LC-ωPBE-D3(BJ)/SMD//B3LYP-D4 with no outer waters and a literature proton hydration energy predicts that the acid dissociation equilibrium HCN ⇌ H⁺ + CN⁻ in aqueous solution (ligand, in any protonation state: cyanide) (remark: the same calculation in ωB97M-V/SMD missed its lab check; the method's mean absolute error on like measurements is 3.8 log units) has an acidity constant pK_a at 25 °C of 13.8.
r2SCAN+rVV10 on rescaled r2SCAN geometries gives the bound Ar–vacancy pair, with the vacancy on the Cu site, in tetragonal CuAl₂ in I4/mcm (remark: not checked against measurements; the small cell strains the interstitial, raising its energy) a log10 of the vacancy concentration per host atom required to trap 50% of the Ar at 100 °C of -24.8, a log10 of the vacancy concentration per host atom required to trap 50% of the Ar at 400 °C of -14.3 and a log10 of the vacancy concentration per host atom required to trap 50% of the Ar at 800 °C of -9.4.
DD-r2SCAN gives P on N's site in β-Si3N4 in P63/m (on the N site with 3 Si neighbours at a mean 1.74 Å, net spin 1 μB at charge -1 and 0 μB at charge -2, in a metastable form at charge -2) (remark: one charge is never the lowest (negative U); such values missed their lab check) a photoluminescence linewidth at 0 K for recombination of a valence-band hole with the defect in charge state -2 of 0.79 eV.
GGA-PBEsol gives polar orthorhombic (Pca21) Hf0.5Zr0.5O2 with Ba on 6.25% of the cation sites and compensating vacancies on 3.12% of the O sites ((001) film at +2% biaxial strain, one quasi-random Hf15Zr15Ba2O62 cell) (remark: not checked against measurements) a theoretical Eg (counting any defect levels) of 3.61 eV.
r2SCAN on r2SCAN+rVV10 geometries predicts that a surface Ru atom (bonded to 3 H and 9 Ru, and to C of the adsorbate; 0.7 Å above the adsorbate-free surface's top heavy atom) beside intact adsorbed 1,3-dimethylimidazol-2-ylidene on Ru(0001) surface with a monolayer of hydrogen adsorbed at fcc hollow sites (coverage 0.99 × 10¹⁴ cm⁻²) (remark: at best metastable, as a reacted form is lower) has a ground-state partial charge on Ru from Bader analysis of 0.35 e and a Bader charge on core-ionised Ru, counting the hole's positive charge of 0.02 e.
DFT-LDA predicts that Hf₀.₅Zr₀.₅O₂:Si (Pca2₁, Si on 6.25% of cation sites) (film orientation (111), biaxial strain -1%, alloy model: one Hf₁₅Zr₁₅Si₂O₆₄ SQS, domain state: single, tensor axes: 1 = long axis, 3 = P direction from the fluorite reference) (remark: not checked against measurements) has an elastic constant C11 of 363 GPa, an elastic constant C22 of 390 GPa, an elastic constant C33 of 385 GPa, an elastic constant C23 of 144 GPa, an elastic constant C13 of 125 GPa and an elastic constant C12 of 153 GPa.
r2SCAN-D4//ωB97X-D3(BJ) gives the gas-phase dissociation HfBr(NMe2)3 → HfBr(NMe2)2 + NMe2 (remark: not checked against measurements) a bond dissociation energy D_0 of 3.99 eV.
optB86b-vdW on r2SCAN geometries gives Zn on Mo's site in MoSi2 in I4/mmm (remark: not checked against measurements; may not be converged with the cell's size) a dissolution energy of Zn with elemental bulk Zn and Mo as reference states of 3.76 eV.
DD-PBE0 predicts that V_OH defect (one H inside an O vacancy) in a-In-Ga-Zn-O with In:Ga:Zn = 4:2:3 (remark: a learned potential made the glass; not checked against measurements; leaves out sites that trap nothing; some of its traps are shallow in r2SCAN, and may ionise in a larger cell) has a standard deviation of the (+1/-1) charge transition level over sites of 0.24 eV and a σ of ε(+1/-1) over sites, after any downhill hop at each charge of 0.19 eV.
RPBE predicts that Cl at the bcc Mo Σ9 (221)[11̄0] symmetric tilt GB (1 solute atom per 0.89 nm²) (remark: the same calculation in r2SCAN missed its lab check) has a lowest segregation energy, referenced to a substitutional site in bulk Mo (negative values favour segregation) of -1.99 eV.
HSE gives Pd at an interstitial site in B-Ta₂O₅ (μi = μi(pure element) for every species) (remark: a lower state may be missing; a hybrid suits this metal reservoir poorly; not checked against measurements) a formation energy (charge 0, Fermi level at VBM) of 2.63 eV.
HSE06 on r2SCAN+rVV10 geometries gives a freestanding Hf₀.₅Zr₀.₅O₂ membrane with (010) faces and 6 cation layers, derived from the monoclinic P21/c polymorph (alternating Hf/Zr layers, coverage of 1 HCl per 27 Å² surface cell on each side) (remark: not checked against measurements) an E_surf (mean of both faces, relative to the crystal and free HCl at 0 K) of 0.75 J m⁻², a relative energy ΔE taking the bulk m-phase (P21/c) and isolated HCl at 0 K as zero of 206.9 meV per cation and a binding energy per adsorbed HCl relative to the pristine film (negative for favorable binding) of -1.005 eV.
HSE06 ΔSCF on r2SCAN+rVV10 geometries predicts that a C atom (in CH3In; bonded to 3 H and In) of reacted InMe3 (split into CH3In (on Si) and 2 × CH3 (on Si)) on clean Si(100)-p(2×2) with buckled dimers (coverage 0.85 × 10¹⁴ cm⁻²) (remark: not checked against measurements; other products may be lower) has a shift in carbon 1s binding energy from that of carbon bonded to 3 H and In in trimethylindium vapour of -0.76 eV.
r2SCAN ΔSCF on HSE06 geometries predicts that a Zr atom (bonded to 6 O at 2.02 to 2.45 Å; 4.8 Å into the amorphous ZrO2 from the SiO2/ZrO2 interface nearest the channel's upper face) in a stack of Si(001)/SiO₂/ZrO₂ stack (remark: atoms' shifts narrowly missed their lab check; one small model of the interface; a final state kept from drawing electrons into an empty level) has a ΔBE(Zr 3d) vs. the amorphous ZrO₂ interior mean of 0.18 eV.
r2SCAN ΔSCF on r2SCAN+rVV10 geometries gives an O atom (in C9H24HfN3O3; bonded to H and O) of the adsorbed product of the step O-Hf(NEtMe)3* + O3 → O-Hf(NEtMe)2(NMeCHMe-OOOH)* (earlier: Hf(NEtMe)4 binds at O-H and loses NEtMe as HNEtMe) on silanol-terminated SiO₂ (α-cristobalite, (101) face) with 4.9 single ≡Si–OH sites per nm² (coverage 0.61 × 10¹⁴ cm⁻²) (remark: not checked against measurements; the product may have lower forms) an initial-state component of the O 1s binding-energy shift with respect to O bonded to one other O in the free O₃ molecule of -0.50 eV.
transition-state theory on rev-vdW-DF2//r2SCAN+rVV10 gives the reaction Ru(EtCp)2 → C14H17Ru* + H* (by C-H scission; Ru(EtCp)2 = bis(ethylcyclopentadienyl)ruthenium) at a full inhibitor layer of acetylacetone (enol) (bound by Hacac → C5H7O2* + ½ H2; 2.7 per nm²) on clean W(110) surface (1.48 nm² slab cell, gas phase at 10 Pa) (remark: not checked against measurements; an unconfirmed saddle; assumes that the H is carried off; with estimated vibrations) a log10(r_net / s⁻¹) per site at 150 °C, competing reactions neglected of -14.7, a log10(r_net / s⁻¹) per site at 250 °C, competing reactions neglected of -12.2 and a log10(r_net / s⁻¹) per site at 350 °C, competing reactions neglected of -10.5.